DFT results

| compound | space group | functional | remark | bulk/shear modulus ratio | longitudinal wave velocity [km s⁻¹] | shear-wave speed cs [km s⁻¹] | mean sound velocity vm [km s⁻¹] | characteristic Debye temperature Θ [K] | κph,min [W/(m K)] |
|---|---|---|---|---|---|---|---|---|---|
| Ga₂Pt₉V | P4/mmm | r²SCAN | metallic, and in good metals electrons carry most of the heat | 2.85 | 4.44 | 2.17 | 2.44 | 295 | 0.81 |